Calculated properties

Compound & Symmetry & System & Method & Remark & Result \\
\hline
monoclinic O2Zr & P21/c & calcium-for-zirconium substitution paired with a germanium-for-zirconium substitution, lowest formation energy configuration for each q & HSE06 & the pair may not be bound; not checked against measurements & hydrostatic strain-induced shift in formation energy for charge state q = -4 at ΔV/V = -1.5%, with EF at the valence band maximum 366 meV; hydrostatic strain-induced shift in formation energy for charge state q = -4 at ΔV/V = +1.5%, with EF at the valence band maximum -311 meV; strain-induced shift in formation energy under -2% in-plane biaxial strain on (001), q = -4, EF = E_VBM 941 meV; strain-induced shift in formation energy under +2% in-plane biaxial strain on (001), q = -4, EF = E_VBM -828 meV; formation energy relative to the unstrained crystal at -1% strain under [100] uniaxial stress, charge -4, Fermi energy at the valence band edge 242 meV; formation energy relative to the unstrained crystal at +1% strain under [100] uniaxial stress, charge -4, Fermi energy at the valence band edge -245 meV \\
NTi & Fm-3m & cleavage along a (100) plane doped with Cl at N sites, 2.79 Cl/nm² (1 per 4 in-plane primitive cells), charge-neutral cell, cleaved between planes 2.12 Å apart, Ti and N in the outermost layer of both faces & r²SCAN & not checked against measurements & change in unrelaxed cleavage energy per Cl atom with respect to the pristine crystal -1.47 eV; critical cleavage stress σc for rigid separation 26.1 GPa; relative change in cohesive strength (peak traction) vs. the pure crystal -18.4 % \\
baddeleyite-type HfO2 & - & lanthanum-for-hafnium substitution paired with a niobium-for-hafnium substitution, charge +2, spin 1, about C1 symmetry, nucleus: La with 7 O at 2.31 to 2.43 Å, part of the defect, 4.3 Å from the atom with the most spin & HSE06 & the isotropic part lacks core polarization & smallest-magnitude principal value of the ¹³⁹La hyperfine tensor 45.9 MHz; lanthanum-139 principal hyperfine constant A2 (second largest in magnitude) 53.3 MHz; largest-magnitude principal value of the HFC tensor A(¹³⁹La) 102 MHz \\
IrSi & Pnma & interstitial nickel atom & r²SCAN & not checked against measurements & dissolution energy of Ni, referenced to bulk Ni 0.81 eV \\
ZrSiO4 & I41/amd & La on Zr's site next to a vacancy of O, charge +2, spin 1/2, about C1 symmetry, nucleus: O with 1 Si at 1.60 Å, 1 Zr at 2.15 Å and 1 La at 2.44 Å, 2.43 Å from the atom with the most spin & HSE06 & the defect's images may have set the spin's place & l = 1 component of the spin population in the atom's PAW sphere 0.079 electrons \\
(2×1)-reconstructed Ge(100) surface with each dimer atom capped by a single H & - & etch step (*Ge)2(*GeH)GeCl + HCl(g) → (*Ge)2GeCl2 + *GeH2 (HCl breaking the Ge-Ge dimer bond), 1.28 nm² surface cell & r2SCAN+rVV10 & - & interatomic distance between the newly bonded Ge and Cl atoms in the product 2.20 Å; interatomic distance between the newly bonded Ge and H atoms in the product 1.54 Å \\
diffusion of the pair of substitutional Cl and a vacancy on Ni sites along the Σ5 (310)[001] symmetric tilt grain boundary in CsCl-type NiAl & - & - & r²SCAN & not checked against measurements & defect segregation energy with respect to bulk NiAl (negative = bound) -2.27 eV \\
gaseous NbF5 & - & name: niobium pentafluoride & binary-encounter-Bethe (BEB) theory on G0W0 levels//ωB97X-D3(BJ) & not checked against measurements & total electron ionization cross section at 20 eV 1.16 Å²; total electron ionization cross section at 30 eV 4.04 Å²; total electron ionization cross section at 50 eV 7.19 Å²; total electron ionization cross section at 70 eV 8.66 Å²; total electron ionization cross section at 100 eV 9.43 Å²; total electron ionization cross section at 200 eV 8.82 Å² \\